r2SCAN meta-GGA gives T′-phase La$_2$CuO$_4$ an α$_V$/3 at 300 K of 11.3 ×10⁻⁶ K⁻¹, a mean coefficient of linear thermal expansion from 300 to 1000 K of 12.4 ×10⁻⁶ K⁻¹, a direction-averaged linear thermal expansivity at 300 K from a full quasi-harmonic calculation of 12.1 ×10⁻⁶ K⁻¹, a mean Gruneisen coefficient γ(300 K) of 1.85, a thermal pressure coefficient at 300 K of 4.6 MPa/K and a zero-point lattice expansion ΔV/V of 0.69 % of volume. Experiment gives La2CuO4 (Cmce) a linear thermal expansion coefficient of 13.8 10⁻⁶/K (293 to 1273 K, mean value).
r2SCAN meta-GGA gives beta-SrAl$_2$O$_4$ (P6$_3$) an α$_V$/3 at 300 K of 5.5 ×10⁻⁶ K⁻¹, a mean coefficient of linear thermal expansion from 300 to 1000 K of 6.9 ×10⁻⁶ K⁻¹, a direction-averaged linear thermal expansivity at 300 K from a full quasi-harmonic calculation of 5.6 ×10⁻⁶ K⁻¹, a mean Gruneisen coefficient γ(300 K) of 0.66, a thermal pressure coefficient at 300 K of 1.4 MPa/K and a zero-point lattice expansion ΔV/V of 0.69 % of volume.
r2SCAN meta-GGA predicts that ordered AlSb$_{0.125}$As$_{0.875}$ (F$\bar{4}$3m) has an α$_V$/3 at 300 K of 4.7 ×10⁻⁶ K⁻¹, a mean coefficient of linear thermal expansion from 300 to 1000 K of 5.5 ×10⁻⁶ K⁻¹, a direction-averaged linear thermal expansivity at 300 K from a full quasi-harmonic calculation of 4.8 ×10⁻⁶ K⁻¹, a mean Gruneisen coefficient γ(300 K) of 0.65, a thermal pressure coefficient at 300 K of 1.0 MPa/K and a zero-point lattice expansion ΔV/V of 0.43 % of volume.
r2SCAN meta-GGA predicts that Nb$_3$B$_4$ (Immm) has an α$_V$/3 at 300 K of 5.3 ×10⁻⁶ K⁻¹, a mean coefficient of linear thermal expansion from 300 to 1000 K of 6.8 ×10⁻⁶ K⁻¹, a direction-averaged linear thermal expansivity at 300 K from a full quasi-harmonic calculation of 5.4 ×10⁻⁶ K⁻¹, an electronic part of the thermal expansion of 0.1 ×10⁻⁶ K⁻¹, a mean Gruneisen coefficient γ(300 K) of 1.58 and a thermal pressure coefficient at 300 K of 4.4 MPa/K. Measurements on it find a linear thermal expansion coefficient of 9.9 10⁻⁶/K (300 to 1300 K).
r2SCAN meta-GGA gives NbMnSi (P$\bar{6}$2m) an α$_V$/3 at 300 K of 7.7 ×10⁻⁶ K⁻¹, a mean coefficient of linear thermal expansion from 300 to 1000 K of 8.6 ×10⁻⁶ K⁻¹, a direction-averaged linear thermal expansivity at 300 K from a full quasi-harmonic calculation of 8.0 ×10⁻⁶ K⁻¹, a mean Gruneisen coefficient γ(300 K) of 1.40, a thermal pressure coefficient at 300 K of 3.6 MPa/K and a zero-point lattice expansion ΔV/V of 0.49 % of volume.
r2SCAN meta-GGA predicts that BaZn (Pm$\bar{3}$m) has an α$_V$/3 at 300 K of 22.0 ×10⁻⁶ K⁻¹, a direction-averaged linear thermal expansivity at 300 K from a full quasi-harmonic calculation of 24.0 ×10⁻⁶ K⁻¹, an electronic part of the thermal expansion of 0.2 ×10⁻⁶ K⁻¹, a mean Gruneisen coefficient γ(300 K) of 1.18, a thermal pressure coefficient at 300 K of 1.4 MPa/K and a zero-point lattice expansion ΔV/V of 0.35 % of volume.
r2SCAN meta-GGA predicts that ordered In$_{0.5}$Al$_{0.5}$N (Pna2$_1$) has an α$_V$/3 at 300 K of 3.6 ×10⁻⁶ K⁻¹, a mean coefficient of linear thermal expansion from 300 to 1000 K of 5.2 ×10⁻⁶ K⁻¹, a direction-averaged linear thermal expansivity at 300 K from a full quasi-harmonic calculation of 3.7 ×10⁻⁶ K⁻¹, a mean Gruneisen coefficient γ(300 K) of 0.82, a thermal pressure coefficient at 300 K of 1.9 MPa/K and a zero-point lattice expansion ΔV/V of 0.70 % of volume.
r2SCAN+rVV10 predicts that ordered In$_{0.75}$Al$_{0.25}$As (P$\bar{4}$3m) has an α$_V$/3 at 300 K of 5.0 ×10⁻⁶ K⁻¹, a mean coefficient of linear thermal expansion from 300 to 1000 K of 5.5 ×10⁻⁶ K⁻¹, a direction-averaged linear thermal expansivity at 300 K from a full quasi-harmonic calculation of 5.1 ×10⁻⁶ K⁻¹, a mean Gruneisen coefficient γ(300 K) of 0.65, a thermal pressure coefficient at 300 K of 0.95 MPa/K and a zero-point lattice expansion ΔV/V of 0.33 % of volume.
r2SCAN meta-GGA predicts that V$_3$GeC (Cmcm) has an α$_V$/3 at 300 K of 8.6 ×10⁻⁶ K⁻¹, a direction-averaged linear thermal expansivity at 300 K from a full quasi-harmonic calculation of 9.2 ×10⁻⁶ K⁻¹, an electronic part of the thermal expansion of 0.2 ×10⁻⁶ K⁻¹, a mean Gruneisen coefficient γ(300 K) of 1.80, a thermal pressure coefficient at 300 K of 5.2 MPa/K and a zero-point lattice expansion ΔV/V of 0.58 % of volume.
r2SCAN meta-GGA gives orthorhombic-I HfO2 (Pbca) an α$_V$/3 at 300 K of 5.7 ×10⁻⁶ K⁻¹, a mean coefficient of linear thermal expansion from 300 to 1000 K of 6.9 ×10⁻⁶ K⁻¹, a direction-averaged linear thermal expansivity at 300 K from a full quasi-harmonic calculation of 5.9 ×10⁻⁶ K⁻¹, a mean Gruneisen coefficient γ(300 K) of 1.43, a thermal pressure coefficient at 300 K of 4.1 MPa/K and a zero-point lattice expansion ΔV/V of 0.60 % of volume. As measured, HfO2 (monoclinic, P21/c) has a linear thermal expansion coefficient of 5.85 10⁻⁶/K (298 to 1273 K).
r2SCAN+rVV10 gives In7AlSb8 (F-43m) an α$_V$/3 at 300 K of 5.2 ×10⁻⁶ K⁻¹, a mean coefficient of linear thermal expansion from 300 to 1000 K of 5.5 ×10⁻⁶ K⁻¹, a direction-averaged linear thermal expansivity at 300 K from a full quasi-harmonic calculation of 5.3 ×10⁻⁶ K⁻¹, a mean Gruneisen coefficient γ(300 K) of 0.62, a thermal pressure coefficient at 300 K of 0.72 MPa/K and a zero-point lattice expansion ΔV/V of 0.27 % of volume.
r2SCAN meta-GGA predicts that body-centered cubic Nb has an α$_V$/3 at 300 K of 8.1 ×10⁻⁶ K⁻¹, a mean coefficient of linear thermal expansion from 300 to 1000 K of 8.6 ×10⁻⁶ K⁻¹, a direction-averaged linear thermal expansivity at 300 K from a full quasi-harmonic calculation of 8.4 ×10⁻⁶ K⁻¹, an electronic part of the thermal expansion of 0.2 ×10⁻⁶ K⁻¹, a mean Gruneisen coefficient γ(300 K) of 1.83 and a thermal pressure coefficient at 300 K of 4.2 MPa/K. In the lab, Nb (Im-3m) shows a linear thermal expansion coefficient of 7.2 10⁻⁶/K and a Grüneisen parameter of 1.6 (bcc, 293 K).
r2SCAN meta-GGA predicts that ordered Hg$_{0.25}$Zn$_{0.75}$O (Pmn2$_1$) has an α$_V$/3 at 300 K of 3.5 ×10⁻⁶ K⁻¹, a mean coefficient of linear thermal expansion from 300 to 1000 K of 4.9 ×10⁻⁶ K⁻¹, a direction-averaged linear thermal expansivity at 300 K from a full quasi-harmonic calculation of 3.6 ×10⁻⁶ K⁻¹, a mean Gruneisen coefficient γ(300 K) of 0.53, a thermal pressure coefficient at 300 K of 1.4 MPa/K and a zero-point lattice expansion ΔV/V of 0.66 % of volume.
r2SCAN meta-GGA gives Cr$_5$Ge$_3$ (I4/mcm) an α$_V$/3 at 300 K of 18.1 ×10⁻⁶ K⁻¹, a direction-averaged linear thermal expansivity at 300 K from a full quasi-harmonic calculation of 19.7 ×10⁻⁶ K⁻¹, an electronic part of the thermal expansion of -0.1 ×10⁻⁶ K⁻¹, a mean Gruneisen coefficient γ(300 K) of 1.61, a thermal pressure coefficient at 300 K of 4.3 MPa/K and a zero-point lattice expansion ΔV/V of 0.69 % of volume.
r2SCAN meta-GGA predicts that epsilon1-Cu$_3$Ge has an α$_V$/3 at 300 K of 18.9 ×10⁻⁶ K⁻¹, a direction-averaged linear thermal expansivity at 300 K from a full quasi-harmonic calculation of 22.0 ×10⁻⁶ K⁻¹, an electronic part of the thermal expansion of 0.1 ×10⁻⁶ K⁻¹, a mean Gruneisen coefficient γ(300 K) of 2.47, a thermal pressure coefficient at 300 K of 7.9 MPa/K and a zero-point lattice expansion ΔV/V of 0.61 % of volume.
r2SCAN meta-GGA gives W$_5$Si$_3$ (I4/mcm) an α$_V$/3 at 300 K of 6.6 ×10⁻⁶ K⁻¹, a mean coefficient of linear thermal expansion from 300 to 1000 K of 7.2 ×10⁻⁶ K⁻¹, a direction-averaged linear thermal expansivity at 300 K from a full quasi-harmonic calculation of 6.9 ×10⁻⁶ K⁻¹, an electronic part of the thermal expansion of 0.1 ×10⁻⁶ K⁻¹, a mean Gruneisen coefficient γ(300 K) of 2.14 and a thermal pressure coefficient at 300 K of 5.6 MPa/K.